4H-silicon carbide, carbon–silicon divacancy (V$_\text{C}$–V$_\text{Si}$), 4H polytype, charge -2, on the Si site with 4 C at 1.88 to 1.89 Å and the C site with 4 Si at 1.88 to 1.90 Å, atom: C with 3 Si at 1.77 to 1.79 Å, 2.1 Å from the defect by HSE06 ΔSCF on r2SCAN geometries (remark: such values missed their lab check) => core-level C 1s binding-energy shift (relative to the same site in the perfect crystal) -2.68 eV, core-level C 1s binding-energy shift (relative to the mean over C's sites in the perfect crystal) -2.70 eV
clean Ru(0001) surface, C atom (in CH3Zn; bonded to 3 H and Zn) of reacted ZnMe2 (split into CH3Zn (on Ru) and CH3 (on Ru)), surface coverage 0.99 nm⁻² by PBEsol ΔSCF on r2SCAN+rVV10 geometries (remark: not checked against measurements; other products may be lower; a charge-transfer final state, so the main line may lie higher) => core-level C 1s binding-energy shift (relative to C bonded to 3 H and Zn in gaseous ZnMe2, after adding the adsorbate-free surface's work function) -1.60 eV
Mo(110) surface with a 1/2 ML (2×1) oxygen overlayer in threefold sites, C atom (in C2H5; bonded to 3 H and C) of reacted GaEt3 (split into C4H10Ga (on O) and C2H5 (on Mo)), surface coverage 0.89 nm⁻² by PBEsol ΔSCF on r2SCAN+rVV10 geometries (remark: not checked against measurements; other products may be lower) => core-level C 1s binding-energy shift (relative to C bonded to 3 H and C in gaseous GaEt3, after adding the adsorbate-free surface's work function) -0.95 eV
bare W(110), C atom (in C3H7Si; bonded to 3 H and C) of reacted Si(nPr)Cl3 (split into C3H7Si (on W) and 3 × Cl (on W)), coverage 0.88 per nm² by r2SCAN ΔSCF on r2SCAN+rVV10 geometries (remark: not checked against measurements; other products may be lower; a charge-transfer final state, so the main line may lie higher) => core-level C 1s binding-energy shift (relative to C bonded to 3 H and C in gaseous Si(nPr)Cl3, after adding the adsorbate-free surface's work function) -1.35 eV, final-state (screening) part of the C 1s shift (relative to C bonded to 3 H and C in gaseous Si(nPr)Cl3, after adding the adsorbate-free surface's work function) -1.67 eV
dried amorphous SiO2, with strained, exposed Si and 1.4 free OH per nm², C atom (bonded to 3 H and C) of intact adsorbed BuSH, coverage 0.69 per nm² by PBEsol ΔSCF on r2SCAN+rVV10 geometries (remark: not checked against measurements; one small patch, and a learned potential made the glass; the surface is metastable, as it has a lower form) => core-level C 1s binding-energy shift (relative to C bonded to 3 H and C in gaseous BuSH) -0.42 eV
OH-terminated m-HfO$_{2}$($\bar{1}$11) (terminal OH: 2.3 nm⁻², bridging OH: 2.3 nm⁻²), C atom (in C4H12NSi; bonded to 3 H and Si; one of 2 alike) of the adsorbed product of the step O-H* + SiMe2(NMe2)2 → O-SiMe2(NMe2)* + HNMe2, surface coverage 0.76 nm⁻² by HSE06 ΔSCF on r2SCAN+rVV10 geometries (remark: not checked against measurements; the product may have lower forms) => core-level C 1s binding-energy shift (relative to C bonded to 3 H and Si in gaseous SiMe2(NMe2)2) -0.22 eV
adsorbate-free CoSi$_{2}$(111) cut to expose an intact Si-Co-Si sandwich layer, C atom (bonded to 3 H and N; one of 2 alike) of intact adsorbed HNMe2, surface coverage 0.91 nm⁻² by r2SCAN ΔSCF on r2SCAN+rVV10 geometries (remark: not checked against measurements) => core-level C 1s binding-energy shift (relative to C bonded to 3 H and N in gaseous HNMe2, after adding the adsorbate-free surface's work function) -0.13 eV, initial-state part of the C 1s shift (relative to C bonded to 3 H and N in gaseous HNMe2, after adding the adsorbate-free surface's work function) 2.17 eV, final-state (screening) part of the C 1s shift (relative to C bonded to 3 H and N in gaseous HNMe2, after adding the adsorbate-free surface's work function) -2.30 eV
Ir(111)-(2×2) with 0.25 ML of O in fcc sites, C atom (bonded to 3 H and C; 2.7 Å above the adsorbate-free surface's top heavy atom) of intact adsorbed Ru(EtCp)2, surface coverage 0.98 nm⁻² by RPBE ΔSCF on r2SCAN+rVV10 geometries (remark: not checked against measurements; partly dissociated, with a bond stretched by over 18%; the hole is probably overscreened in this small cell) => core-level C 1s binding-energy shift (relative to C bonded to 3 H and C in gaseous Ru(EtCp)2, after adding the adsorbate-free surface's work function) -0.06 eV